According to r²SCAN ΔSCF on r²SCAN+rVV10 geometries, a surface O atom (bonded to Si, and to Zr of the adsorbate; accepting an H bond from O; 0.2 Å below the adsorbate-free surface's top heavy atom) beside reacted ZrCp(NMe2)3 (turned into C11H24N3Zr (with H from the slab, on O)) on amorphous SiO2 with 4.1 OH per nm² (coverage 0.69 per nm²) (remark: its lab check passed, but had no case like this; one small patch, and a learned potential made the glass; the surface is metastable, as it has a lower form; other products may be lower) has a core-level O 1s binding energy (from the vacuum level of the adsorbate-free surface, calibrated to one measured line) of 536.18 eV, a core-level O 1s binding-energy shift (relative to the substrate's own line) of -2.02 eV, an initial-state part of the O 1s shift (relative to the substrate's own line) of -1.29 eV and a final-state (screening) part of the O 1s shift (relative to the substrate's own line) of -0.73 eV.
At the RPBE ΔSCF on r²SCAN+rVV10 geometries level, an O atom (bonded to C, and to Ru of the surface) of intact adsorbed tBuCOOH on bare Ru(0001) (coverage 0.99 per nm²) (remark: its lab check passed, but had no case like this) shows a core-level O 1s binding energy (from the Fermi level, calibrated to one measured line) of 532.09 eV.
At the HSE06 ΔSCF on r²SCAN+rVV10 geometries level, a surface O atom (bonded to O and 3 Hf; 1.3 Å below the adsorbate-free surface's top heavy atom) beside reacted XeF2 (split into Xe (on Hf) and 2 × F (on Hf)) on hydroxylated monoclinic HfO2(-111), with 2.3 terminal OH and 2.3 bridging OH per nm² (coverage 0.76 per nm²) (remark: its lab check passed, but had no case like this; other products may be lower; less sure, as electrons probably drifted into a level that the hole pulls down) shows a core-level O 1s binding energy (from the vacuum level of the adsorbate-free surface, calibrated to one measured line) of 538.33 eV and a core-level O 1s binding-energy shift (relative to the substrate's own line) of 3.14 eV.
At the LAK ΔSCF on r²SCAN geometries level, an O atom (bonded to 2 Hf at 2.06 to 2.21 Å and 2 Zr at 2.22 to 2.66 Å; 2.1 Å from the defect's centre; 4.0 Å into the orthorhombic Hf0.5Zr0.5O2 from the electrode's outer plane that the polarization points away from) at an O vacancy (3.9 Å into the orthorhombic Hf0.5Zr0.5O2 from the electrode's outer plane that the polarization points away from) in a stack of W(001)/orthorhombic Hf<sub>0.5</sub>Zr<sub>0.5</sub>O<sub>2</sub>/W(001) stack with 6.0 extra O atoms per nm² (remark: atoms' shifts narrowly missed their lab check; one small model of the interface; the stack has a lower, rebuilt form; includes a wider rearrangement of the stack; the oxide's binding energies are probably too high) shows a core-level O 1s binding energy (from the Fermi level, calibrated to one measured line) of 530.85 eV.
At the PBEsol ΔSCF on r²SCAN+rVV10 geometries level, an O atom (bonded to 3 Mo of the surface; one of 2 alike) of reacted RuO4 (split into ORu (on Mo) and 3 × O (on Mo)) on pristine molybdenum (110) substrate (coverage 0.89 per nm²) (remark: its lab check passed, but had no case like this; other products may be lower) shows a core-level O 1s binding energy (from the Fermi level, calibrated to one measured line) of 530.43 eV.
At the r²SCAN ΔSCF on r²SCAN+rVV10 geometries level, an O atom (in C4CrO4; bonded to C; O-C 1.15 Å; one of 3 alike) of reacted Cr(CO)6 (split into C4CrO4 (on Ir) and 2 × CO (on Ir)) on pristine iridium (111) substrate (coverage 0.98 per nm²) (remark: its lab check passed, but had no case like this; other products may be lower) shows a core-level O 1s binding energy (from the Fermi level, calibrated to one measured line) of 531.72 eV.
At the r²SCAN ΔSCF on r²SCAN+rVV10 geometries level, an O atom (in C5H6F3O2; bonded to H and C; donating an H bond to O) of reacted trifluoroacetylacetone (enol) (turned into C5H6F3O2 (with H from the slab, on Si)) on H/Si(100)-(2×1) (1 ML, one H per dimer atom) (coverage 0.85 per nm²) (remark: its lab check passed, but had no case like this; other products may be lower) shows a core-level O 1s binding energy (from the vacuum level of the adsorbate-free surface, calibrated to one measured line) of 537.64 eV.
According to r²SCAN ΔSCF on r²SCAN+rVV10 geometries, a surface O atom (bonded to 3 Al, and to Hf of the adsorbate; level with the adsorbate-free surface's top heavy atom; one of 3 alike) beside intact adsorbed HfI4 on bare alpha-Al<sub>2</sub>O<sub>3</sub> (0001) (coverage 0.73 per nm²) (remark: its lab check passed, but had no case like this; at best metastable, as a reacted form is lower) has a core-level O 1s binding energy (from the vacuum level of the adsorbate-free surface, calibrated to one measured line) of 536.34 eV, a core-level O 1s binding-energy shift (relative to the substrate's own line) of 1.00 eV, an initial-state part of the O 1s shift (relative to the substrate's own line) of 1.34 eV and a final-state (screening) part of the O 1s shift (relative to the substrate's own line) of -0.34 eV.
At the PBEsol ΔSCF on r²SCAN geometries level, an O atom (bonded to 2 Si at 1.62 to 1.63 Å with an angle of 133°; 3.2 Å into the amorphous SiO2 from the electrode's outer plane) in a stack of amorphous SiO2 between W(110) electrodes with 1.8 more O per nm² (remark: atoms' shifts narrowly missed their lab check; one small model of the interface; the stack has a lower, rebuilt form; the oxide's binding energies are probably too high) shows a core-level O 1s binding energy (from the Fermi level, calibrated to one measured line) of 532.34 eV.
According to RPBE ΔSCF on r²SCAN+rVV10 geometries, an O atom (bonded to C; one of 3 alike) of intact adsorbed Co(CO)3(NO) on clean Si-Co-Si trilayer-terminated CoSi<sub>2</sub>(111) (coverage 0.91 per nm²) (remark: its lab check passed, but had no case like this; at best metastable, as a reacted form is lower) has a core-level O 1s binding energy (from the Fermi level, calibrated to one measured line) of 532.79 eV.
According to r²SCAN ΔSCF, an O atom (bonded to 2 Hf at 2.02 to 2.07 Å and 1 Mo at 2.02 Å; 2.1 Å into the monoclinic HfO2(010) from the electrode's outer plane) in a stack of monoclinic HfO2(010) between Mo(110) electrodes (remark: atoms' shifts narrowly missed their lab check; one small model of the interface; the oxide's binding energies are probably too high) has a core-level O 1s binding energy (from the Fermi level, calibrated to one measured line) of 530.21 eV.
According to PBEsol ΔSCF on HSE06 geometries, the mean line of the regular O atoms inside the amorphous SiO2 in a stack of SiO<sub>2</sub>/GaN stack with interfaces on the polar GaN faces (remark: one small model of the interface) has a core-level O 1s binding energy (from the valence band maximum of GaN, calibrated to one measured line) of 530.56 eV.
According to RPBE ΔSCF on r²SCAN+rVV10 geometries, an O atom (bonded to C and Pd; one of 4 alike) of gaseous bis(hexafluoroacetylacetonato)palladium (Pd(hfac)2) (isolated molecule) (remark: its lab check passed, but lacked some of these elements) has a core-level O 1s binding energy (from the vacuum level, calibrated to one measured line) of 538.73 eV and a core-level O 1s binding-energy shift (relative to O bonded to 2 H in gaseous H2O) of -1.17 eV.
At the r²SCAN ΔSCF on r²SCAN+rVV10 geometries level, an O atom (bonded to C, and to Co of the surface; one of 3 alike) of intact adsorbed Mo(CO)6 on pristine cobalt (0001) substrate (coverage 1.19 per nm²) (remark: its lab check passed, but had no case like this; at best metastable, as a reacted form is lower) shows a core-level O 1s binding energy (from the Fermi level, calibrated to one measured line) of 530.78 eV.
According to RPBE ΔSCF on r²SCAN+rVV10 geometries, an O atom (bonded to 2 C) of gaseous diethyl ether (Et2O) (isolated molecule) has a core-level O 1s binding energy (from the vacuum level, calibrated to one measured line) of 538.03 eV and a core-level O 1s binding-energy shift (relative to O bonded to 2 H in gaseous H2O) of -1.87 eV.